Computed values

compound; space group; system; functional; remark; result; measured
MgMnCoPt; P-42m; -; HSE06 hybrid DFT; doubtful: it includes the strain energy of another functional's geometry; total-energy difference E − E(ordered F-43m) 22.85 meV/atom; -
Au2ZnGeS4; Pmn2_1, orthorhombic; -; GGA-PBEsol; -; formation energy -0.25 eV/atom; -
HfAuZn4; F-43m, cubic; -; GGA-PBEsol; -; electronic DOS in a window of about ±0.2 eV centered on the Fermi energy 0.809 states/eV per atom; -
AgAlS2; Ama2; -; GGA-PBEsol; -; "lattice parameter a 7.857 Å; lattice constant b 7.946 Å; lattice constant c 10.68 Å; mass density 3.963 g/cm³; average nearest-neighbor distance 2.291 Å; shortest Ag nearest-neighbor distance 2.424 Å"; AgAlS2 (chalcopyrite, I-42d): density = 3.94 g/cm³
Mo2IrCo; P4/mmm, tetragonal; -; BLYP; -; calculated bandgap 0.00 eV; -
Ag2InSbSe4; I-4m2; +1% biaxial strain in the (001) plane; r2SCAN meta-GGA; -; atomic volume 23.3 A^3/atom; -
VMnIrNi; Pmmm, orthorhombic; -; GGA-PBEsol; doubtful; K_0 242 GPa; -
BeHg3S4; I-42m, tetragonal; -; r2SCAN meta-GGA; doubtful; formation energy -0.43 eV/atom; -
CoFe; C2/m; -; PBEsol+DMFT; -; "largest persistent d-electron local moment in the paramagnet 0.648 μ_B; max. d-shell μ_inst 1.942 μ_B; mass enhancement m*/m 1.739"; -
CeLuK2F8; P4/mmm, tetragonal; -; SevenNet-0 (machine-learned potential); -; atomic volume 16.0 A^3/atom; -
Hf5ZrSn2Ge; Amm2; +1.2% uniaxial strain along [010]; r2SCAN meta-GGA; -; "electronic DOS in a window of about ±0.2 eV centered on the Fermi energy 0.329 states/eV per atom; total energy per atom referenced to zero strain 1.562 meV/atom; applied uniaxial stress (σ > 0 for tension) 2.007 GPa"; -
NaIrF6; R-3m; -; HSE06 hybrid DFT; -; magnetization M 0.25 μ_B/atom; -
face-centered cubic Ti; -; -; MACE-MPA-0 (machine-learned potential); -; "elastic constant C11 122.5 GPa; elastic constant C12 128.2 GPa; elastic constant C44 68.64 GPa"; -
Fe3CoNi8; Cmmm; +0.5% biaxial strain in the (001) plane; HSE06 hybrid DFT; -; magnetization M 1.49 μ_B/atom; -
Rh2Co; C2/m, monoclinic; +0.75% uniaxial strain along [010]; GGA-PBEsol; -; "lattice parameter a 9.557 Å; lattice constant b 2.671 Å; lattice constant c 6.176 Å; mass density 11.52 g/cm³; average nearest-neighbor distance 2.553 Å; shortest Rh nearest-neighbour distance 2.543 Å"; -
CoAu7; Fm-3m; -; EAM (force field); not the ground state; "polycrystalline longitudinal sound velocity 3.474 km/s; transverse sound velocity v_t of the polycrystalline aggregate 1.377 km/s; Debye temperature from elastic constants 183.4 K"; -
ordered Mg0.5Hg0.5SnTe2; P2/m, monoclinic; -; HSE06 hybrid DFT; -; calculated bandgap 0.00 eV; -
NaYIn2I6; R3, rhombohedral; -; GGA-PBEsol; -; effective mass of electrons 1.39 m0; -
AgCuAlInTe4; I-4, tetragonal; -; HSE03; -; calculated E_g^dir 0.831 eV; -
SnPt2S2Se4; Cm, monoclinic; -; DFT-LDA; doubtful: it relaxed to a cell whose proportions differ from the given one's by over 8%; atomic volume 20.4 A^3/atom; -
LiRhSe2; P-3m1, trigonal; at 4 GPa; HSE06 hybrid DFT; -; calculated bandgap 1.21 eV; -
ordered RbK0.5Na0.5CuAs; Pm, monoclinic; -; TPSS; -; calculated E_g^dir 1.114 eV; -
CaYZn2Ga2; P-3m1; +2% biaxial strain in the (0001) plane; GGA-PBEsol; -; atomic volume 20.7 A^3/atom; -
TlPbGeO3F; P-6m2; at 5 GPa; GGA-PBEsol; -; atomic volume 17.9 A^3/atom; -